Q: What does rev-vdW-DF2 give for substitutional Br at the Mo site 5.0 Å below the Si-terminated (112) surface of tetragonal MoSi₂ (remark: this method missed its lab check on pure metals; metastable, as a structure with a displaced host atom lies lower)?
A: The substitution energy (Br taken from gaseous HBr minus ½ H2, Mo returned to solid Mo) is 6.98 eV.

Task: estimate the BEEF-vdW on rescaled rev-vdW-DF2 geometries result for Pt in place of one Si atom 4.9 Å below the Ni/Si-terminated NiSi(111) surface (axes b < a < c) (remark: the same calculation in rev-vdW-DF2 missed its lab check on pure metals).
Answer: substitution energy (Pt taken from solid Pt, Si returned to solid Si) 1.22 eV

Q: What does rev-vdW-DF2 give for the Si-terminated (021) surface of C49-TiSi₂ containing one C-on-Ti point defect at a depth of 4.5 Å (axes a < c < b, C relaxes off the site) (remark: this method missed its lab check on pure metals; the real surface would probably be partly covered by its own adatoms)?
A: The substitution energy (C taken from gaseous CH4 minus 2 H2, Ti returned to solid Ti) is 5.51 eV.